First-principles data

formula  space group  system  functional  remark  defect formation energy [eV]
γ-brass Cu<sub>9</sub>Al<sub>4</sub>  -  neutral Cu vacancy defect (site 4 of 6), 52-atom cell, Al-rich  PET-OMat-S (machine-learned potential)  -  0.4
Mg<sub>2</sub>FeO<sub>4</sub>  Fddd, #70  neutral antisite Fe on the Mg sublattice, 28-atom cell, from the pure elements  MS1  doubtful: it includes the strain energy of another functional's geometry  0.4
CrTiZrN<sub>3</sub>  I4mm, #107  neutral N vacancy defect (next to 4 Cr, 1 Ti and 1 Zr), 30-atom cell, from the pure elements  DFT-PBEsol  -  2.0
SrCuF<sub>4</sub>  I4/mcm, #140  neutral Cu vacancy defect, 24-atom cell, from the pure elements  SevenNet-l3i5 (machine-learned potential)  -  4.2